Simulation summary

Compound; Case; Functional; Remark; Transition level above valence band of amorphous Si3N4 (+3/+2) [eV]; Transition level above valence band of amorphous Si3N4 (+2/+1) [eV]
an N vacancy near the interface of SiO2 on Si3N4 (model 2); 4.9 Å into the amorphous Si3N4 from interface 2, at a site bonded to 3 Si; HISS; "one site in one model; a metastable level in HSE06; the carrier is trapped on other atoms nearby; its rebonding leaves an atom further out short of a bond; the same calculation in HSE06 missed its lab check"; 2.12; 1.32